Calculations on V_O containing one H in amorphous In_2Ga_1Zn_2O_x (site-averaged, E_F at the CBM, relative to ½O2 and ½H2) with r2SCAN meta-GGA (remark: a learned potential made the glass; not checked against measurements) yield an energy of formation for charge state +1 of 2.89 eV.
Calculations on a germanium–cobalt defect pair (Ge_Si–Co_i) in diamond cubic Si [Fd-3m] (charge +1, spin 1, about C2v symmetry, nucleus: Si with 4 Si at 2.35 to 2.36 Å, 4.52 Å from the atom with the most spin, mean of 4 alike) with DD-PBE0 on HSE06 geometries (remark: the isotropic part lacks core polarization) yield an isotropic hyperfine interaction with the ²⁹Si nucleus of -3.78 MHz and a silicon-29 dipolar hyperfine coupling constant (A∥ − A_iso)/2 of -0.76 MHz.
Calculations on aqueous [Mn(C3H4N2)(OH)(H2O)4]⁺ (octahedral, sextet, ligand bound by 1 ring N, protonated at ring N; ligand, in any protonation state: pyrazole) with B3LYP-D4/C-PCM with no outer waters yield a max. harmonic vib. freq. of 3836 cm-1.
Calculations on the O2CH⁺ (isomerized) + Pt + 2e⁻ channel in electron-impact ionization of gas-phase Pt(O2CH) with B2GP-PLYP-D3(BJ)//ωB97X-D3(BJ) (remark: not checked against measurements; a ground state's spin is unsure) yield a thermodynamic threshold (T = 0 K) of 10.49 eV.
Calculations on the oxidation of the Ge–Si bond in the SiGe cluster model GeH(GeH3)(SiH3)-SiH3 by H2O2 in aqueous solution (3 more waters included explicitly, 1 mol dm⁻³ etchant, oxidation proceeds stepwise) with r²SCAN-D4/SMD//B3LYP-D4 (remark: this method missed its lab check) yield a ΔG_RC relative to isolated reactants (T = 25 °C) of 29.0 kJ/mol, a Gibbs free energy of the intermediate (bond cleaved, nothing in its place) relative to the separated reactants at 25 °C of 89.3 kJ/mol, a Gibbs energy of the second transition state relative to the separated reactants (Ge-O forms and O-O breaks, 25 °C) of 95.2 kJ/mol and a ΔG of the product complex vs. separated reactants (25 °C) of -380.7 kJ/mol.
Calculations on the reaction Sc(CH3)* + F* + CH4(g) → Sc(CH3)2* + HF(g) at a top Sc atom (originally bonded to 5 F) on fivefold site on the (100) surface of ScF3 (surface unit cell of 1.62 nm²) with r²SCAN+rVV10 (remark: not checked against measurements; a state may be metastable) yield an energy of reaction for ligand uptake of 3.43 eV.
Calculations on the reaction Si-O + NH3 → Si-NH2 + H-O of one molecule with one Si-O bond in amorphous silicon oxycarbide with 9% C and no H (modelled as Si42C10O64) (at one 1.68 Å bond picked for a low transition state and for a low product, with the attacked Si bonded to 3 O and 1 C, and the leaving O to 2 Si at an angle of 125° to the bond) with r²SCAN+rVV10 (remark: this method missed its lab check on reaction energies; the glass is a bond-switching model) yield a ΔG of reaction at 25 °C, 1 bar per gas of -0.58 eV, a ΔG of reaction at 400 °C, 1 bar per gas of 0.03 eV and a ΔG of reaction at 900 °C, 1 bar per gas of 0.79 eV.
With rev-vdW-DF2, we obtain for an ordered monolayer of the carboxylic acid C9H18O2 (R-COOH → RCOO* + ½ H2, R = octyl) on bare Ta(110) (4.35 molecules per nm², 1 per cell) (remark: this kind of calculation missed its lab check; a carboxylate has bent over, and binds through its carbon too) an adlayer thickness from the outermost atom of the uncoated surface to that of the adsorbates, disregarding hydrogen of 9.9 angstrom.